compound	space group	system	method	remark	result
YCo2P2	P4/nmm	-	DFT-HSE06	-	total magnetic moment per atom 0.19 μB/atom
CsCl-type PdAl	-	bismuth-on-aluminum substitution, 1-in-16 replacement	DFT-HSE06	-	ΔE_sub 2.58 eV
Mg2Zn3O5	Cm	Mn_Zn (site 1 of 2), 1 out of 9	DFT-PBEsol	doubtful: it relaxed to a cell whose proportions differ from the given one's by over 8%	cell spin magnetic moment 5.001 μB; largest on-site spin moment 4.269 μB
zirconium pyrophosphate	Pnnm	(001) face, 5.4 Å thick	HSE03	-	computed min. direct gap 4.990 eV
CuTa2O6	P-1	(100) surface, 10.9 Å film	LDA+U	not the ground state	largest on-site spin moment 0.668 μB
LiCaSb	Pnma	(001) surface, 4.1 Å film	DFT-PBEsol	-	computed min. direct gap 1.305 eV
LaPdAuGe2	-	(100) film, about 9 Å thick (on the ordered crystal's own axes), with Cd for the outermost Au	DFT-r2SCAN	-	workfunction 4.10 eV
CaMgAl4	F-43m	Sr_Ca, 1 out of 8	PET-OMat-S (machine-learned potential)	-	ΔE_sub 0.35 eV
TaCu2Al	P4mm	-	DFT-r2SCAN	-	lattice parameter along the a axis 2.823 angstrom; c 6.948 angstrom; crystallographic density Dx 10.05 g/cm^3; nearest-neighbor distance averaged over all atoms 2.564 angstrom; minimum atomic pair distance r_min 2.492 angstrom
LaNi2SnP	P4/nmm	(100) face, 4.3 Å thick	DFT-HSE06	-	workfunction 3.90 eV
RuSb	Pnma	(010) face, 7.6 Å thick	DFT-r2SCAN	-	surface energy 1.57 J m-2
V2MoIr	Fm-3m	Ni_Ir, 1 out of 8	DFT-r2SCAN	-	lattice parameter along the a axis 6.049 angstrom; average bond length at the dopant site (8 nearest neighbors) 2.607 angstrom; relative change in volume per atom -0.411 %
MnRhCoGe	F-43m	Ga substituting for Co, 12.5% Ga	DFT-r2SCAN	-	mean density of states in a window of roughly ±0.4 eV centred on EF 0.308 states/eV per atom; spin polarization near the Fermi level 48.07 %; cell spin magnetic moment 40.15 μB; largest on-site spin moment 3.642 μB
Nb3VRh4In2	Amm2	-	OFR2	doubtful: it includes the strain energy of another functional's geometry	formation energy from the elements -0.35 eV per atom
RbKFe2Se4	C2	P_Se (5-fold site), 1 out of 16	WC	-	cell spin magnetic moment 0.998 μB; largest on-site spin moment 3.077 μB
CoPdAu2Sn4	C2/m	(010) face, 8.3 Å thick	DFT-HSE06	-	computed bandgap 0.00 eV
Y2ZrAs3	I4/mmm	(110) face, 11.2 Å thick	DFT-r2SCAN	-	surface energy 0.67 J m-2
Nb4RhPt3	P4/mmm	(110) face, 5.9 Å thick	DFT-PBEsol	-	surface energy 2.64 J m-2
ZrTiB4	P6/mmm	Nb_Ti, 11.1% Nb-doped	TASK	-	mean density of states in a window of roughly ±0.4 eV centred on EF 0.134 states/eV per atom
YHBrI	P-3m1	-	rVV10	-	formation energy from the elements -1.62 eV per atom
Mg2SeI2	-	V_Se^{0} in a sheet, simulation box of 35 atoms	DFT-PBEsol	-	conduction band minimum below the vacuum level 3.38 eV
La2Rh3Ge	P6_3/mmc	Al_Ge, 1 out of 6	DFT-r2SCAN	-	ΔE_sub -0.18 eV
La4Ag2As4SO	Cm	-	PBEsol+D3(BJ)	doubtful: it includes the strain energy of another functional's geometry	ΔH_mix relative to La2AgAs2O (C2/m) and La2AgAs2S (C2/m) 61.12 meV per atom
Pt5Cu4	P1	Zn substituting for Cu (site 1 of 4), 1 in 16	DFT-HSE06	-	mean density of states in a window of roughly ±0.4 eV centred on EF 0.507 states/eV per atom